compound & symmetry & case & theory & remark & result \\
\hline
a-HfO2/a-InGaZnO4 interface with a nearby oxygen vacancy & - & 1.0 Å into the amorphous InGaZnO4 from interface 1, total charge +1, reaction: H in the O vacancy → the vacancy + H on a nearby anion & HISS & one path at one site in one model; may include a change elsewhere in the stack; not checked against measurements & forward energy barrier 0.78 eV \\
GaLi2Pt & F-43m, cubic & r2SCAN structure & r²SCAN with spin–orbit coupling + Boltzmann transport with a constant relaxation time & the same calculation in r2SCAN missed its lab check on Hall coefficients for a constant mean free path; the mean Hall coefficient's sign depends on the scattering that is assumed & low-field Hall coefficient R_0 at T = 295 K 0.619 ×10⁻¹⁰ m³/C \\
loss of one H atom from adsorbed CHC to the Al/Ni-terminated NiAl(110) surface, leaving C2* and H* & - & - & harmonic transition-state theory on RPBE//rev-vdW-DF2 & - & log₁₀ of the forward rate constant k_f (s⁻¹) at 200 °C 0.2; log₁₀ of the forward rate constant k_f (s⁻¹) at 300 °C 2.5; log₁₀ of the forward rate constant k_f (s⁻¹) at 400 °C 4.1; log10(k_rev/s⁻¹) at 300 °C, per site at unit coverages 4.7 \\
surface reaction Ta(NH3)I2(ads) → Ta(NH2)(HI)I(ads) on N-terminated ε-TaN(10-11) & - & - & rev-vdW-DF2 & this method puts whole depositions too far uphill & reaction energy with each species adsorbed separately 1.35 eV \\
SiMe3Cl adsorbed on amorphous SiO2 with 4.1 OH per nm² & - & coverage 0.69 per nm², intact & RPA@PBEsol//r²SCAN+rVV10 & not checked against measurements; one small patch, and a learned potential made the glass; the surface is metastable, as it has a lower form & binding energy to the surface (negative if bound) -0.61 eV \\
otherwise H-covered 4H-SiC(000-1) with bilayer steps & - & reaction NH3(g) → NH2* + H* (dissociative adsorption; NH2 goes to the Si atom and H to the C atom) at an atom of a step's edge and a top atom bonded to it (bare Si and bare C), 2.62 nm² cell & transition-state theory on RPBE//r²SCAN+rVV10 & r2SCAN+rVV10 missed its lab check on barriers & log10 of the reaction rate per free site in s⁻¹ from the gas at 1 Torr and 1350 °C 2.9; log10 of the reaction rate per free site in s⁻¹ from the gas at 1 Torr and 1600 °C 2.9; log10[k(1100 °C)/s⁻¹], starting from the adsorbed state 11.6; log10[k(1350 °C)/s⁻¹], starting from the adsorbed state 11.8; log10[k(1600 °C)/s⁻¹], starting from the adsorbed state 12.0 \\
w-GaN:B with B at 8.33% of cation sites & - & (0001) film at -3% biaxial strain, one quasi-random Ga44B4N48 cell & DFT (PBEsol) & not checked against measurements; functionals disagree widely & thickness coupling coefficient kt² 0.1 % \\
clean GaAs(111)A-2×2 & - & reaction CBr4(g) → CBr3* + Br* (dissociative adsorption; CBr3 goes to the As atom and Br to the Ga atom) at two bonded surface atoms (bare Ga and bare As), 1.66 nm² cell & rev-vdW-DF2//r²SCAN+rVV10 & r2SCAN+rVV10 missed its lab check on barriers; other bonds change too & reverse barrier height E_b,rev 1.08 eV \\
the reaction SiBrCH3* → SiCH3* + Br* on Si-terminated C54-TiSi2(111) & - & - & harmonic transition-state theory on rev-vdW-DF2 & this method missed its lab check on barriers & log₁₀ of the forward rate constant k_f (s⁻¹) at 200 °C 9.0; log₁₀ of the forward rate constant k_f (s⁻¹) at 300 °C 9.7; log₁₀ of the forward rate constant k_f (s⁻¹) at 400 °C 10.2; log10(k_rev/s⁻¹) at 300 °C, per site at unit coverages 9.2 \\
gaseous ScOCl & - & name: chlorooxoscandium & ωB97X-D3(BJ) & - & Sc-O internuclear distance 1.658 angstrom; Sc-Cl internuclear distance 2.366 angstrom; Cl-Sc-O bond angle 129 degrees \\
(100) face of silicon, 2×1 reconstructed and covered with one hydrogen per dimer atom, after gaining 1.7 HF units per square nanometer & - & recoil ejection of SiF2 from the surface, kick along the outward normal to the group SiF2 as a whole, which has 2 Si-Si bonds to the surface and whose Si lies 1.38 Å below the highest atom, 1.18 nm² cell at 0 K, one trajectory after a recoil of 5.86 eV & r²SCAN molecular dynamics & - & magnetic moment summed over the atomic spheres of the SiF2 at 13.3 fs 0.00 μB; magnetic moment summed over the atomic spheres of the SiF2 at 26.8 fs 0.00 μB; magnetic moment summed over the atomic spheres of the SiF2 at 46.3 fs 0.00 μB; magnetic moment summed over the atomic spheres of the SiF2 at 77.8 fs 0.01 μB; magnetic moment summed over the atomic spheres of the SiF2 at 136.3 fs 0.00 μB; magnetic moment summed over the atomic spheres of the SiF2 at 200.8 fs 0.00 μB \\
loss of one Br atom from adsorbed AlBrCl3 to the Al/Sc-terminated Al3Sc(111) surface, leaving AlCl3* and Br* & - & - & RPBE//rev-vdW-DF2 & this method puts whole depositions too far uphill & reaction energy with each species adsorbed separately -0.53 eV \\
Mo6SbS8 & R-3 & r2SCAN structure & HSE06 hybrid DFT & - & ballistic-limit conductance per cross-sectional area, current crossing the (0001) plane 0.235 ×10¹⁵ S/m²; ballistic-limit conductance per cross-sectional area, current crossing the (10-10) plane 0.124 ×10¹⁵ S/m²; ballistic-limit conductance per cross-sectional area, current crossing the (11-20) plane 0.122 ×10¹⁵ S/m²; ballistic-limit conductance per cross-sectional area, current crossing the (10-11) plane 0.169 ×10¹⁵ S/m² \\
unsupported (101) nanosheet comprising 3 cationic layers of t-Hf0.5Zr0.5O2 (P42/nmc) & - & indexed on a 3.6 × 3.6 × 5.2 Å cell, Hf and Zr in alternate planes, bare & r²SCAN+rVV10 & not checked against measurements; it may have no barrier to the lower form; only metastable & average net cation charge from Bader analysis in cation layer 1, counted from the termination with the higher vacuum level 2.67 e; average net cation charge from Bader analysis in cation layer 2, counted from the termination with the higher vacuum level 2.69 e; average net cation charge from Bader analysis in cation layer 3, counted from the termination with the higher vacuum level 2.67 e \\
amorphous Ta2O5 surface bearing 4.7 OH groups per nm² & - & reaction SiMe2(NMe2)2 → SiMe2(NMe2)* + NMe2* (SiMe2(NMe2)2 = bis(dimethylamino)dimethylsilane), 1.27 nm² cell, gas at 10 Pa & transition-state theory on ωB97M-V//r²SCAN+rVV10 & r2SCAN+rVV10 missed its lab check on sticking probabilities; one patch of a glass that a learned potential made; the slab has a lower form; with estimated vibrations & base-10 logarithm of the unimolecular rate constant from the adsorbed state in s⁻¹ at 250 °C 5.4 \\
a-InGaZnO4 & - & O atom (bonded to 1 Ga and 2 Zn; 3.47 Å from the defect) at an O vacancy holding two H (charge +2; as one H on metal and a hydroxyl; the missing O was bonded to 1 Ga and 3 Zn; nearest metals Zn at 1.8 Å, Zn at 1.9 Å, Zn at 2.7 Å, Ga at 3.1 Å and In at 3.4 Å) & r2SCAN meta-GGA & such values missed their lab check; a learned potential made the glass & ¹⁷O quadrupole coupling C_Q (eQV_zz/h) -3.21 MHz; asymmetry parameter η of the electric field gradient tensor 0.86 \\